Calculated properties

Task: estimate the DFT (PBEsol) result for BaSb2Al2O7 (#155) (+2.4% [11-20] uniaxial strain).
Answer: lowest ω_opt(Γ) (< 0 if imaginary) 42.02 cm-1, average high-frequency dielectric constant 3.513 and mean long-wavelength refractive index 1.874

Q: What does MACE-MPA-0+D3(BJ) (machine-learned potential) give for ordered ZnSe0.5S0.25Te0.25 (#121)?
A: The GH is 25.70 GPa, the Young's modulus E in the Hill approximation is 67.88 GPa, the elastic stiffness coefficient c11 is 85.33 GPa, the elastic stiffness coefficient c12 is 53.50 GPa, the elastic stiffness coefficient c13 is 53.52 GPa and the elastic stiffness coefficient c33 is 76.75 GPa.

Task: estimate the B3LYP result for NS2 (Im-3).
Answer: computed bandgap 1.2 eV

Q: What does DFT-LDA give for hafnium digermanide (#70) (in the TiGe2 lattice)?
A: The density of electronic states g(E) within roughly 0.2 eV on either side of the Fermi level is 0.284 states/eV per atom.

Task: estimate the DFT (PBEsol) result for zinc phosphide (ZnP) (#2).
Answer: volume per atom 18 Å^3/atom

Q: What does r2SCAN meta-GGA give for TiW3CN3 (#99)?
A: The mass per unit volume is 13.26 g/cm3, the mean nearest-neighbor separation is 2.110 angstrom, the lattice parameter along the a axis is 2.965 angstrom, the lattice parameter c is 9.310 angstrom and the average of the 6 shortest interatomic distances from the W site is 2.218 angstrom.

Q: What does vdW-DF2 give for Sc4C2SbTe (#187)?
A: The density of electronic states g(E) within roughly 0.2 eV on either side of the Fermi level is 0.353 states/eV per atom.

Q: What does HSE06 hybrid DFT give for Li2RaGeSe4 (I-42m) (-0.8% biaxial strain in the (001) plane)?
A: The volume per atom is 27 Å^3/atom.

Q: What does MACE-MPA-0 (machine-learned potential) give for Al4InNAs4 (#44)?
A: The K0 is 82 GPa.

Task: estimate the MACE-MPA-0 (machine-learned potential) result for TaCoGe (P4/nmm).
Answer: volume per atom 14 Å^3/atom

Q: What does DFT-LDA give for SiH3I (#31) (in the SiH3Br lattice) (remark: without LO-TO splitting)?
A: The highest-frequency Γ mode without LO–TO splitting is 2147 cm-1.

Task: estimate the r2SCAN meta-GGA result for NaInO2 (I-42d) (remark: doubtful: two programs disagree under PBEsol).
Answer: lattice parameter along the a axis 5.451 angstrom and lattice parameter c 8.314 angstrom

Task: estimate the HSE06 hybrid DFT result for HfSH2 (#31).
Answer: volume per atom 11 Å^3/atom

Task: estimate the PET-OMat-S (machine-learned potential) result for NbNi2 intermetallic (#71) (remark: without LO-TO splitting).
Answer: highest-frequency Γ mode without LO–TO splitting 228 cm-1

Task: estimate the SOGGA11 result for NbIr (P21/m).
Answer: formation enthalpy -0.6 eV per atom

Q: What does HSE06 hybrid DFT give for Lu3LaN2Se2F2 (#8) (remark: doubtful: it includes the strain energy of another functional's geometry)?
A: The La2NSeF–Lu2NSeF mixing energy (C2/m endmembers as reference) is 42.91 meV per atom.